Calculated properties

compound & symmetry & theory & remark & formation energy from the elements [eV/atom] \\
\hline
WSiC$_2$ & P$\bar{4}$m2, No. 115 & SCAN & doubtful: it includes the strain energy of another functional's geometry & 0.49 \\
CoSb$_2$O$_4$ & P4$_2$/mbc, No. 135 & PBE & - & -1.14 \\
CaLa2BiO6 & R-3 & PBEsol & - & -2.64 \\
InGa$_2$AlP$_4$ & R3m, No. 160 & LDA & doubtful: it includes the strain energy of another functional's geometry & -0.38 \\
HfTi$_4$Cr$_2$N$_7$ & R3m, No. 160 & PBE & - & -1.30 \\
CuAl$_3$ & P6$_3$/mmc, No. 194 & PET-OMat-S (machine-learned potential) & - & 0.01 \\
NdFeB$_3$C & Pbam, No. 55 & PBE & - & -0.28 \\
Pt$_2$Te$_2$SeS & Pm, No. 6 & PW91 & doubtful: it includes the strain energy of another functional's geometry & -0.36 \\
NaAuC2N2 & R-3 & PBE & - & -0.10 \\
PbTi$_2$SnO$_6$ & P4/mmm, No. 123 & LAK & doubtful: it includes the strain energy of another functional's geometry & -2.53 \\
Cd2ScAl3O8 & R-3m & MACE-MPA-0 (machine-learned potential) & - & -2.65 \\
yttrium niobate & P$\bar{4}$m2, No. 115 & MS2 & doubtful: it includes the strain energy of another functional's geometry & -3.05 \\
Sn$_3$P$_4$ & P6$_3$/m, No. 176 & PET-MAD-S 1.6 (machine-learned potential) & - & 0.23 \\
W2MoGe2Si4 & Cm & TPSS & doubtful: it includes the strain energy of another functional's geometry & -0.33 \\
HfZrNbN$_3$ & P3m1, No. 156 & r2SCAN & doubtful: it includes the strain energy of another functional's geometry & -1.65 \\
ordered In$_{0.75}$Ga$_{0.25}$As & Cm, No. 8 & PET-OMat-S (machine-learned potential) & - & -0.25 \\
TiW$_2$NbO$_8$ & P2/m, No. 10 & PBEsol & - & -2.41 \\
NaSrNbBiO$_6$ & F$\bar{4}$3m, No. 216 & revPBE & doubtful: it includes the strain energy of another functional's geometry & -1.93 \\
Ag$_4$CuNiSn$_2$ & P$\bar{4}$m2, No. 115 & LDA & doubtful: it includes the strain energy of another functional's geometry & -0.01 \\
MgCd2PAs & P3m1 & PBEsol & - & -0.22 \\
Ga5NP2As2 & R3m & PET-MAD-S 1.6 (machine-learned potential) & - & -0.33 \\
CSi$_5$ & P3m1, No. 156 & r2SCAN & - & 0.26 \\
ordered WS$_{1.5}$Se$_{0.5}$ & Pmm2, No. 25 & PBE+D3(BJ) & - & -0.84 \\
SnWTe$_4$ & P2/m, No. 10 & PBEsol & - & 0.00 \\